First-principles data

| compound | symmetry | system | method | remark | result |
|---|---|---|---|---|---|
| orthorhombic Rh5Sn3 | Cmmm, No. 65 | - | GGA-PBEsol | - | density of states within about 0.2 eV of the Fermi energy 0.552 states/eV per atom; G_H 83.99 GPa; E_Hill 220.9 GPa; ν_VRH 0.315; v_L (polycrystal) 5.205 km/s; polycrystalline shear wave velocity 2.705 km/s |
| cubic CoCuAl2 | Fm-3m, No. 225 | - | HSE06 | - | density of states within about 0.2 eV of the Fermi energy 0.377 states/eV per atom; avg. Fermi velocity v_F 7.528 10⁵ m/s; G_H 66.91 GPa; E_Hill 176.2 GPa; elastic stiffness coefficient c11 198.1 GPa; elastic stiffness coefficient c12 141.7 GPa |
| tetragonal Ag2Au3Zn | P4/mmm, No. 123 | - | r²SCAN | - | lowest zone-centre optic mode frequency (negative when imaginary) 41.76 cm^-1 |
| orthorhombic HfZn2Ga | F222, No. 22 | - | RPA@r2SCAN | doubtful: the cell and its end members may not have kept one structure | ΔE_mix vs. I4/mmm HfGa3 and I4/mmm HfZn3 73.00 meV atom⁻¹ |
| BaZrF6 | Cmme | - | GGA-PBEsol | without LO-TO splitting | highest phonon wavenumber at q = 0 (without LO–TO splitting) 549 cm^-1 |
| Ba2LaRuO6 | P-1 | +0.5% biaxial strain in the (100) plane | vdW-DF-C09 | not the ground state | net spin moment 0.30 μ_B/atom |
| cubic Be4TeO3 | P-43m, No. 215 | - | HSE06 | doubtful: it includes the strain energy of another functional's geometry | formation energy per atom -1.47 eV atom⁻¹ |
| tetragonal Ba2P | I4/mmm, No. 139 | - | rMS-RPBEl | - | density of states within about 0.2 eV of the Fermi energy 0.557 states/eV per atom |
| tetragonal BeCdGe2Sb4 | I-4, No. 82 | - | SevenNet-0 (machine-learned potential) | - | lowest zone-centre optic mode frequency (negative when imaginary) 38.45 cm^-1 |
| orthorhombic HfMo3C4 | Cmmm, No. 65 | - | r²SCAN | - | theoretical density 9.887 g/cm3; mean nearest-neighbor separation 2.192 Å; a-axis length 6.249 Å; b lattice parameter 8.834 Å; c 3.130 Å; average Mo-site bond length (6 nearest neighbors) 2.200 Å |
| In2Al5As6Sb | R3m | -0.75% biaxial strain in the (0001) plane | sX-LDA | doubtful: the gap is so narrow that the bands may be crossed or inverted | theoretical minimum vertical band gap 0.017 eV |
| trigonal Co2AlGe2 | P-3m1, No. 164 | -1% biaxial strain in the (0001) plane | HSE06 | - | theoretical band gap 0.00 eV |
| tetragonal FeNiAl2 | P4/mmm, No. 123 | on the lattice of FePdAl2 | TPSS | - | density of states within about 0.2 eV of the Fermi energy 0.538 states/eV per atom; avg. Fermi velocity v_F 3.086 10⁵ m/s |
| RbTlPb2Cl6 | R3 | - | PET-OMAD-S (machine-learned potential) | - | formation energy per atom -1.30 eV atom⁻¹ |
| orthorhombic Mg2CdZn2Te5 | Imm2, No. 44 | - | HSE06 | - | theoretical band gap 2.27 eV |
| rhombohedral Zr4Cr | R-3m, No. 166 | - | GGA-PBEsol | - | lowest zone-centre optic mode frequency (negative when imaginary) 96.15 cm^-1 |
| PbHg2ZnTe4 | Pmm2 | - | r2SCAN+rVV10+SOC | doubtful: the gap is so narrow that the bands may be inverted | conduction-band effective mass 0.17 m₀ |
| orthorhombic NbAu | Cmme, No. 67 | - | vdW-DF3-opt1 | - | formation energy per atom -0.14 eV atom⁻¹ |
| B4PAsSb2 | Amm2 | +1.5% biaxial strain in the (010) plane, other dimensions held | r²SCAN | - | mean nearest-neighbor separation 2.108 Å; d_min(Sb–first shell) 2.223 Å; maximum distance from Sb to its first-shell neighbors 2.270 Å |
| cubic V2MoMn | F-43m, No. 216 | - | MS2 | - | density of states within about 0.2 eV of the Fermi energy 0.658 states/eV per atom; avg. Fermi velocity v_F 4.449 10⁵ m/s |
| α-zinc pyrovanadate | - | +3% biaxial strain in the (001) plane | r2SCAN+D3(BJ)-ATM | - | theoretical band gap 2.91 eV |
| TiNbIn2 | P4/mmm | - | PET-OMAD-S (machine-learned potential) | - | formation energy per atom -0.11 eV atom⁻¹ |
| orthorhombic ScGaAl2N4 | Pmm2, No. 25 | +2% biaxial strain in the (001) plane | r²SCAN | - | atomic volume 11.8 A^3/atom |
| trigonal CdSiTeO6 | P312, No. 149 | - | r²SCAN | - | conduction-band effective mass 0.33 m₀ |
| monoclinic ZnN6 | C2, No. 5 | +2% uniaxial strain along [100] | r2SCAN+rVV10 | - | atomic volume 13.6 A^3/atom |
| hexagonal SiSn | P63mc, No. 186 | - | AM05 | - | theoretical minimum vertical band gap 0.384 eV |
| ScZrRuCo | P4mm | +2.4% biaxial strain in the (100) plane | r²SCAN | - | lowest zone-centre optic mode frequency (negative when imaginary) 114.5 cm^-1 |
| Hg4S2SeTe | I-42m | - | GGA-PBEsol | - | formation energy per atom -0.17 eV atom⁻¹ |
| trigonal Ti3S2Se4 | P3m1, No. 156 | -0.5% biaxial strain in the (0001) plane | r2SCAN+D3(BJ) | - | out-of-plane strain ε_⊥ for the (0001) orientation 0.291 % |
| cubic CoNi3Si8 | Pm-3m, No. 221 | -1.5% uniaxial strain along [110] | GGA-PBEsol | - | electron-phonon coupling constant λ 0.166; 300 K electron mean free path 26.39 nm |
| ZrTiTe4 | P2/m | - | r2SCAN+D3(BJ) | without LO-TO splitting | highest phonon wavenumber at q = 0 (without LO–TO splitting) 252 cm^-1 |
| InGa3AlSb5 | R3m | +2% biaxial strain in the (0001) plane | vdW-DF-cx | - | atomic volume 31.0 A^3/atom |